First-principles data

When the (0001) facet of Rh₂In₃ (P3̄m1) (10.9 Å film) is calculated with HSEsol (remark: doubtful), the work function is 4.4 eV. We ran GAM on the (010) facet of Fe₃B₄ (Immm) (5.9 Å film) and found that its density of states within about 0.2 eV of the Fermi level is 0.574 states/eV per atom, its spin polarisation near the Fermi level is -49.40 % and its largest spin moment on one atom is 1.846 μB.